First-principles data

- rhombohedral Ra2AmTaO6 [R-3]: r2SCAN meta-GGA magnetisation μ0M 0.43 T
- CrV2O6 [P-1]: r2SCAN+U magnetisation μ0M 0.41 T